intermetallic YPdSn in Pnma; r²SCAN; average interband contribution to Im(ε) in the 800–2500 nm range: 18